r2SCAN on r2SCAN+rVV10 geometries gives a free-standing (111) slab of polar orthorhombic (Pca21) ZrO$_{2}$ with 5 cation layers (P ∥ c, 4 H$_{2}$O(ads) per face and 1 H⁺ transferred (+ face → − face) per 46 Å² cell) (remark: not checked against measurements; some molecules are loosely bound and turn easily; sensitive to the arrangement of H) a vacuum level at the polarization's positive face minus that at its negative face of 0.83 eV. r2SCAN+rVV10//rev-vdW-DF2 gives H2 adsorbed on Mo(110) precovered with 4.5 N(CH3)2 per nm² (1.12 nm² cell) (remark: the same calculation in rev-vdW-DF2 missed its lab check on clean surfaces; it may split as it lands) an adsorption energy (negative if bound) of -0.05 eV. LAK on r2SCAN geometries gives a Zn atom (bonded to 5 O; 3.07 Å from the defect) at interstitial H (charge -1; as a hydroxyl; nearest metals Zn at 2.4 Å, Ga at 2.5 Å, Zn at 2.5 Å, Zn at 2.5 Å and Ga at 3.0 Å) in amorphous gallium-zinc oxide (1:2 Ga:Zn) (remark: such values missed their lab check; a learned potential made the glass; metals trap two of the electrons, and in HSE06 such forms are almost never as stable as charge +1) a quadrupole coupling C_Q of ⁶⁷Zn of 10.6 MHz. PBEsol on HSE06 geometries predicts that the model's 2 Zr atoms bonded to eight O in the amorphous Hf0.5Zr0.5O2 in a stack of a-Hf$_{0.5}$Zr$_{0.5}$O$_{2}$/a-SiO$_{2}$ stack (remark: atoms' shifts narrowly missed their lab check; one small model of the interface) has a mean initial-state Zr 3d binding-energy shift (relative to the mean line inside the amorphous Hf0.5Zr0.5O2) of 0.50 eV, a lowest initial-state Zr 3d binding-energy shift (relative to the mean line inside the amorphous Hf0.5Zr0.5O2) of 0.37 eV and a highest initial-state Zr 3d binding-energy shift (relative to the mean line inside the amorphous Hf0.5Zr0.5O2) of 0.64 eV. r2SCAN on r2SCAN+rVV10 geometries predicts that a C atom (in C4H11NSi; bonded to 3 H and Si; one of 2 alike) of the adsorbed product of the step O-SiMe2(NMe2)* + H → O-SiMe2(NMeCH2)* + H2 (earlier: SiMe2(NMe2)2 binds at O-H and loses NMe2 as HNMe2) on α-cristobalite SiO2(101) with 4.9 single silanols per nm² (coverage 0.61 per nm²) (remark: the product may have lower forms) has a Bader charge of C (ground state) of -0.79 e, a Bader charge of C (with the core hole, counting its charge) of -1.42 e and an adsorbate's gain of Bader electrons with the core hole (which overstates the charge transfer) of 0.08. HSE predicts that Sr-Ti co-doped wurtzite GaN with 4.17% Sr and 4.17% Ti on the cation sites (zero external stress, random alloy modelled by one Ga$_{44}$Sr$_{2}$Ti$_{2}$N$_{48}$ SQS) (remark: not checked against measurements) has a longitudinal sound speed along c at open circuit of 7.76 km/s. ωB97X-D3(BJ) gives gaseous SiBr(NH2)3 a dipole moment of 2.72 D. B2GP-PLYP-D3(BJ)//ωB97X-D3(BJ) gives the gas-phase dissociative ionization e⁻ + IrH2F2 → IrHF2⁺ + H + 2 e⁻ (remark: not checked against measurements) a thermochemical threshold energy at 0 K of 12.92 eV.